crystal; symmetry; theory; net non-4f magnetic moment [μB per formula unit]
Dy6CrSi2S14; P1, no. 1; DFT (r2SCAN); 0.00